Computed values

| Compound | Symmetry | System | Method | Result | experiment |
|---|---|---|---|---|---|
| RuAl₂ | I4/mmm | at 8 GPa | PBE | cell length a 3.106 Å; c-axis lattice parameter 8.343 Å; mass per unit volume 6.399 g cm⁻³; mean nearest-neighbor separation 2.571 Å; minimum first-shell distance around Al 2.571 Å; largest Al–ligand distance in the first coordination shell 3.106 Å | RuAl2 (Fddd) at ambient pressure: density = 6.206 g/cm³ (X-ray) |
| VWN2 | Imm2 | -1% biaxial strain in the (010) plane | PBEsol | cell length a 2.774 Å; unit cell dimension b 5.498 Å; c-axis lattice parameter 4.784 Å; mass per unit volume 11.96 g cm⁻³; mean nearest-neighbor separation 2.103 Å; minimum first-shell distance around N 2.101 Å | - |
| InGaAlN3 | P3m1 | +2.4% uniaxial strain along [0001] | PBEsol | cell length a 3.243 Å; c-axis lattice parameter 8.276 Å; mass per unit volume 5.587 g cm⁻³; mean nearest-neighbor separation 1.966 Å; minimum first-shell distance around Ga 1.977 Å; largest Ga–ligand distance in the first coordination shell 1.988 Å | - |
| MgSn₂CdS₄ | Cmmm | - | r2SCAN | cell length a 7.915 Å; unit cell dimension b 11.16 Å; c-axis lattice parameter 3.945 Å; mass per unit volume 4.786 g cm⁻³; mean nearest-neighbor separation 2.757 Å; minimum first-shell distance around Sn 2.792 Å | - |
| InGaS3 | R3c | -3% biaxial strain in the (0001) plane | r2SCAN | cell length a 6.195 Å; c-axis lattice parameter 17.54 Å; mass per unit volume 4.798 g cm⁻³; mean nearest-neighbor separation 2.387 Å; minimum first-shell distance around Ga 2.355 Å; largest Ga–ligand distance in the first coordination shell 2.584 Å | - |
| Co₄NiSi₁₀ | I4/mmm | - | PBEsol | cell length a 3.761 Å; c-axis lattice parameter 26.63 Å; mass per unit volume 5.072 g cm⁻³; mean nearest-neighbor separation 2.293 Å | - |
| Cd₅Zn₃SSe₇ | R3m | -2.4% biaxial strain in the (0001) plane | PBEsol | cell length a 4.049 Å; c-axis lattice parameter 83.75 Å; mass per unit volume 5.625 g cm⁻³; mean nearest-neighbor separation 2.506 Å; minimum first-shell distance around Cd 2.500 Å; largest Cd–ligand distance in the first coordination shell 2.626 Å | - |
| VPtS₄ | P2/m | - | PBE+D3(BJ) | cell length a 5.107 Å; unit cell dimension b 3.410 Å; c-axis lattice parameter 5.990 Å; mass per unit volume 5.957 g cm⁻³; mean nearest-neighbor separation 2.377 Å; β (conventional cell) 90.08 degrees | - |